DFT results

With ωB97X-D3(BJ), we obtain for gaseous Sn(OH)2 (name: dihydroxotin) a shortest Sn–O bond length (central atom to ligand) of 1.964 Å, a longest centre–ligand distance r_max(Sn–O) of 1.985 Å and an O–Sn–O angle of 92 degrees. Calculations on gaseous Sn(OAc)2 (name: bis(acetato)tin) with ωB97X-D3(BJ) yield a shortest Sn–O bond length (central atom to ligand) of 2.168 Å, a longest centre–ligand distance r_max(Sn–O) of 2.328 Å, a smallest O–Sn–O valence angle of 58 degrees and a maximum bond angle θ(O-Sn-O) of 125 degrees. Calculations on gaseous Sn(OtBu)2⁻ (doublet, anion of: bis(tert-butoxo)tin) with ωB97X-D3(BJ) yield a shortest Sn–O bond length (central atom to ligand) of 2.065 Å, a longest centre–ligand distance r_max(Sn–O) of 2.096 Å and an O–Sn–O angle of 95 degrees. With PBE0-D3(BJ), we obtain for gaseous [Sn(OH)4]2 a shortest Sn-O distance, centre to ligand of 1.951 Å, a max. Sn-O bond length (central atom to ligand) of 2.180 Å, a q(Sn) of the central atom, IAO of 1.86 e, a net Bader charge on the Sn center of 2.54 e and a d(M···M), M = central atom of 3.409 Å.